Q: What does DFT (PBEsol) give for orthorhombic Cr3Pd2 (Fmmm, No. 69)?
A: The length of lattice vector a is 3.903 Å, the b lattice parameter is 3.905 Å, the lattice parameter c is 16.57 Å, the mass per unit volume is 9.697 g/cm3, the average nearest-neighbor distance ⟨d_NN⟩ is 2.482 Å and the average nearest-neighbor distance around Cr (CN = 8) is 2.467 Å.

Task: estimate the DFT (PBEsol) result for Sr2Au3Ga (Pmm2).
Answer: Debye temperature from elastic constants 166.6 K

Task: estimate the HSE06 hybrid DFT result for beta-Ga2Se3 (-0.8% biaxial strain in the (001) plane).
Answer: theoretical electronic band gap 2.12 eV
Measurements on unstrained Ga2Se3 (β, Cc) find a band gap of 1.98 eV (300 K, electrical).

Task: estimate the PET-OMAD-S (machine-learned potential) result for tetragonal Tl2Ga2AlAs5 (I-4m2, No. 119).
Answer: K_0 56 GPa

Q: What does HSE06 hybrid DFT give for orthorhombic ZrNb3CN3 (Amm2, No. 38)?
A: The DOS near E_F (about ±0.2 eV) is 0.232 states/eV per atom.

Q: What does HSE06 hybrid DFT give for tetragonal Y2AsO2 (I4/mmm, No. 139)?
A: The K_0 is 82 GPa.

Q: What does r2SCAN meta-GGA give for Ba4CuAu3 (P-6m2)?
A: The V/N is 40.2 A^3/atom.

Q: What does HISS+SOC give for BaNiO3 (P63mc) (+1.6% uniaxial strain along [1-100])?
A: The theoretical electronic band gap is 3.70 eV.

Q: What does rev-vdW-DF2 give for AtF3 (Cmcm)?
A: The theoretical electronic band gap is 1.25 eV.

Task: estimate the PET-OMat-S (machine-learned potential) result for rhombohedral Mg4Rh3Cu (R-3m, No. 166).
Answer: V/N 15.1 A^3/atom

Q: What does DFT (PBEsol) give for Mg3ZnGe2O8 (Cm)?
A: The V/N is 9.5 A^3/atom.

Task: estimate the WC result for Fr2MoAgI6 (Fm-3m).
Answer: largest atomic spin magnetic moment 2.159 Bohr magnetons

Task: estimate the DFT (PBEsol) result for monoclinic LaGaSe2 (P21, No. 4) (+3% biaxial strain in the (001) plane).
Answer: theoretical smallest direct gap 0.761 eV

Q: What does r²SCAN+rVV10 give for rhombohedral MnS2 (R-3m, No. 166) (+2.4% biaxial strain in the (0001) plane)?
A: The lowest zone-center optical phonon frequency (negative if imaginary) is 255.9 cm⁻¹.

Task: estimate the AM05 result for cubic Ni2As (Fm-3m, No. 225).
Answer: elastic stiffness constant C44 60.68 GPa and ν (Hill average) 0.433

Task: estimate the HSE06 hybrid DFT result for orthorhombic Mg2PbSnS4 (Pmm2, No. 25).
Answer: theoretical smallest direct gap 1.578 eV

Q: What does rev-vdW-DF2 give for trigonal MoTaCN (P31m, No. 157)?
A: The DOS near E_F (about ±0.4 eV) is 0.198 states/eV per atom.

Q: What does r²SCAN+D3(BJ)+SOC give for rhombohedral Ru2Cu (R32, No. 155)?
A: The DOS near E_F (about ±0.2 eV) is 1.220 states/eV per atom.

Task: estimate the PET-MAD-S 1.6+D3(BJ) (machine-learned potential) result for monoclinic Ca4PAsI2 (P2/m, No. 10).
Answer: K_0 35 GPa

Q: What does DFT-LDA give for Sn2HfS2Se4 (P3m1) (remark: doubtful: it includes the strain energy of another functional's geometry)?
A: The ΔH_f is -0.74 eV atom⁻¹.

Q: What does PET-OMat-S (machine-learned potential) give for tetragonal YLu3Zn2In2 (P-4m2, No. 115)?
A: The K_0 is 62 GPa.

Q: What does DFT-LDA give for zinc-blende SiGe (F-43m) (+2% biaxial strain in the (110) plane)?
A: The theoretical smallest direct gap is 1.086 eV.

Q: What does DFT (PBEsol) give for rhombohedral CsNa2ScCl6 (R3, No. 146) (remark: doubtful)?
A: The electron band mass is 5.20 m_0.

Q: What does DD-RSH-CAM give for rhombohedral Ba2NF (R-3m, No. 166) (at 8 GPa)?
A: The theoretical smallest direct gap is 2.237 eV.

Q: What does HSE06 hybrid DFT give for rhombohedral Cd3HgSeTe3 (R3m, No. 160) (remark: without LO-TO splitting)?
A: The ω_max(Γ) is 169 cm⁻¹.

Q: What does DFT (PBEsol) give for tetragonal SrMg6Al2 (P4/mmm, No. 123)?
A: The intrinsic resistivity at 300 K is 10.6 μΩ·cm.

Q: What does DFT (PBEsol) give for orthorhombic Cu2ZnGeSe2Te2 (Fmm2, No. 42)?
A: The DOS near E_F (about ±0.2 eV) is 0.117 states/eV per atom, the arithmetic mean of the Voigt and Reuss shear moduli is 25.67 GPa, the isotropic Young's modulus in the Voigt–Reuss–Hill (VRH) scheme is 67.67 GPa, the ν (Hill average) is 0.318, the longitudinal sound speed in the polycrystalline material is 4.044 km s⁻¹ and the v_t (polycrystal) is 2.089 km s⁻¹.

Q: What does DFT (PBEsol) give for monoclinic MoPt (P21/m, No. 11)?
A: The electron-phonon coupling strength λ is 0.743 and the electron MFP at 300 K is 3.422 nm.

Task: estimate the DFT (PBEsol) result for hexagonal CaCu3B (P-6m2, No. 187) (remark: without LO-TO splitting).
Answer: ω_max(Γ) 405 cm⁻¹

Task: estimate the r2SCAN meta-GGA result for V2Pd8NiRu (C2/m) (+0.8% uniaxial strain along [010]).
Answer: length of lattice vector a 8.939 Å, b lattice parameter 8.251 Å, lattice parameter c 4.655 Å, mass per unit volume 10.97 g/cm3, average nearest-neighbor distance ⟨d_NN⟩ 2.664 Å and shortest Pd–neighbor distance in the first coordination shell 2.652 Å

Q: What does vdW-DF3-opt2 give for monoclinic WTlOI2Br2 (C2/m, No. 12)?
A: The DOS near E_F (about ±0.4 eV) is 0.571 states/eV per atom and the ΔE_mix vs. C2/m WTlOBr4 and C2/m WTlOI4 is 3.573 meV/atom.

Task: estimate the EAM (force field) result for orthorhombic TaWMo4 (Cmmm, No. 65) (-2% biaxial strain in the (010) plane).
Answer: lowest zone-center optical phonon frequency (negative if imaginary) 134.6 cm⁻¹